Task: estimate the r2SCAN on HSE06 geometries result for a gallium substitutional on indium adjacent to a gallium substitutional on indium (Ga_In–Ga_In) in c-diindium trioxide (charge +1, spin 1/2, on the In site with 6 O at a mean 2.18 Å and the In site with 6 O at a mean 2.19 Å, about C1 symmetry, nucleus: In with 6 O at 2.13 to 2.27 Å, 4.78 Å from the atom with the most spin) (remark: the isotropic part lacks core polarization).
Answer: isotropic ¹¹⁵In hyperfine coupling a -55.9 MHz and axial ¹¹⁵In hyperfine coupling b (A∥ = a + 2b) 2.13 MHz